{"compound": "tetragonal Fe8O23Sr8", "space_group": "No. 139", "method": "PBEsol+DMFT at 600 K with no U on the anions", "daylight transmittance of a 10 nm film of the metal from dynamical mean-field theory [%]": 59, "DMFT optical conductivity integrated up to 0.5 eV, normalized to the band-structure value [%]": 14, "DMFT-calculated solar-weighted absorptance of the optically smooth metal [%]": 72, "absorption coefficient at a wavelength of 633 nm from dynamical mean-field theory [per μm]": 19.8, "reflectivity at 633 nm (DMFT) [%]": 22, "paramagnetic-phase gap from DMFT optics [eV]": 0.0}
{"compound": "Ag2CdO4", "space_group": "I41/amd", "method": "HSE06, on the structure from r2SCANh", "high-frequency dielectric constant (HSE06)": 5.67}